First-principles data

Calculations on the gas-phase reaction GaEtCl2 → GaHCl2 + C2H4 with transition-state theory on r2SCAN-D4//PBE0-D3(BJ) (remark: not checked against measurements) yield a log10 k∞ (s⁻¹) at 200 °C of -8.3, a log10 k∞ (s⁻¹) at 300 °C of -4.6 and a log10 k∞ (s⁻¹) at 400 °C of -2.0.
Calculations on the gas-phase reaction AsH2(OiPr) → AsH2(OH) + propene with transition-state theory on CCSD(T)//PBE0-D3(BJ) (remark: not checked against measurements) yield a log10 k∞ (s⁻¹) at 200 °C of -14.5, a log10 k∞ (s⁻¹) at 300 °C of -9.5 and a log10 k∞ (s⁻¹) at 400 °C of -6.0.
With transition-state theory on ωB97M(2)//PBE0-D3(BJ), we obtain for the gas-phase reaction Zn(OEt)2 → ZnH(OEt) + MeCHO (remark: not checked against measurements) a log10 k∞ (s⁻¹) at 200 °C of -3.5, a log10 k∞ (s⁻¹) at 300 °C of -0.5 and a log10 k∞ (s⁻¹) at 400 °C of 1.5.
With transition-state theory on ωB97M(2)//PBE0-D3(BJ), we obtain for the gas-phase reaction Zr(NEt2)(OMe)3 → Zr(NHEt)(OMe)3 + C2H4 (remark: not checked against measurements) a log10 k∞ (s⁻¹) at 200 °C of -17.3, a log10 k∞ (s⁻¹) at 300 °C of -11.9 and a log10 k∞ (s⁻¹) at 400 °C of -8.1.
Calculations on the gas-phase reaction SbH2(vinyl) → SbH3 + C2H2 with transition-state theory on PBE0-D3(BJ) (remark: not checked against measurements) yield a log10 k∞ (s⁻¹) at 200 °C of -19.5, a log10 k∞ (s⁻¹) at 300 °C of -13.6 and a log10 k∞ (s⁻¹) at 400 °C of -9.4.
With transition-state theory on r2SCAN-D4//PBE0-D3(BJ), we obtain for the gas-phase reaction W(NEt2)5 → WH(NEt2)4 + EtN=CHMe (remark: not checked against measurements) a log10 k∞ (s⁻¹) at 200 °C of -2.7, a log10 k∞ (s⁻¹) at 300 °C of 0.1 and a log10 k∞ (s⁻¹) at 400 °C of 2.1.
With transition-state theory on ωB97M(2)//PBE0-D3(BJ), we obtain for the gas-phase reaction BH2(vinyl) → BH + C2H4 (remark: not checked against measurements; the saddle lies below the separated products) a log10 k∞ (s⁻¹) at 200 °C of -25.3, a log10 k∞ (s⁻¹) at 300 °C of -18.0 and a log10 k∞ (s⁻¹) at 400 °C of -12.9.
With transition-state theory on r2SCAN-D4//PBE0-D3(BJ), we obtain for the gas-phase reaction TiHBr3 → TiBr2 + HBr (remark: not checked against measurements; the saddle lies below the separated products; the functionals disagree widely; the program warned about an electronic state; the products need a change of spin) a log10 k∞ (s⁻¹) at 200 °C of -11.8, a log10 k∞ (s⁻¹) at 300 °C of -7.2 and a log10 k∞ (s⁻¹) at 400 °C of -4.0.
Calculations on the gas-phase reaction Pb(NEt2)2 → Pb(NHEt)(NEt2) + C2H4 with transition-state theory on r2SCAN-D4//PBE0-D3(BJ) (remark: not checked against measurements) yield a log10 k∞ (s⁻¹) at 200 °C of -11.8, a log10 k∞ (s⁻¹) at 300 °C of -7.4 and a log10 k∞ (s⁻¹) at 400 °C of -4.3.
With transition-state theory on ωB97M(2)//PBE0-D3(BJ), we obtain for the gas-phase reaction SnMe3(OtBu) → SnMe3(OH) + Me2C=CH2 (remark: not checked against measurements) a log10 k∞ (s⁻¹) at 200 °C of -13.9, a log10 k∞ (s⁻¹) at 300 °C of -9.1 and a log10 k∞ (s⁻¹) at 400 °C of -5.7.
With transition-state theory on CCSD(T)//PBE0-D3(BJ), we obtain for the gas-phase reaction GaH2Ph → GaH + C6H6 (remark: not checked against measurements) a log10 k∞ (s⁻¹) at 200 °C of -15.3, a log10 k∞ (s⁻¹) at 300 °C of -10.2 and a log10 k∞ (s⁻¹) at 400 °C of -6.7.
With transition-state theory on ωB97M-V//PBE0-D3(BJ), we obtain for the gas-phase reaction TeH(CF3) → Te + CHF3 (remark: not checked against measurements; the products need a change of spin) a log10 k∞ (s⁻¹) at 200 °C of -9.7, a log10 k∞ (s⁻¹) at 300 °C of -5.7 and a log10 k∞ (s⁻¹) at 400 °C of -2.9.
With transition-state theory on ωB97M-V//PBE0-D3(BJ), we obtain for the gas-phase reaction SnMe3(NEt2) → SnHMe3 + EtN=CHMe (remark: not checked against measurements) a log10 k∞ (s⁻¹) at 200 °C of -14.3, a log10 k∞ (s⁻¹) at 300 °C of -9.4 and a log10 k∞ (s⁻¹) at 400 °C of -6.0.